Computed values

When CTiZr (R3m) is calculated with PET-OMat-S (machine-learned potential), the formation energy is -0.63 eV/atom.
When ordered Al$_{0.5}$Ga$_{0.5}$N (P-4m2) is calculated with MACE-MPA-0 (machine-learned potential), the formation energy is -0.99 eV/atom.
We ran GGA-PBEsol on magnesite (magnesium carbonate) and found that its formation energy is -2.14 eV/atom. When it is measured, the formation enthalpy is -266 kcal/mol (298 K).
When TiAgGa2 (I-4m2) is calculated with GGA-PBE, the formation energy is -0.16 eV/atom.
We ran PET-OMAD-S (machine-learned potential) on NaInSe2 (I4/mcm) and found that its formation energy is -0.77 eV/atom.
We ran LDA on MgRu$_2$ (Fd-3m) (remark: doubtful: it includes the strain energy of another functional's geometry) and found that its formation energy is 0.23 eV/atom.
When C$_3$HfTa$_2$ (P-3m1) is calculated with GGA-PBE (remark: doubtful: it includes the strain energy of another functional's geometry), the formation energy is -0.79 eV/atom.
When ordered Cd$_{0.5}$Mg$_{0.5}$S$_{0.5}$Se$_{0.5}$ (R3m) is calculated with PW91, the formation energy is -1.00 eV/atom.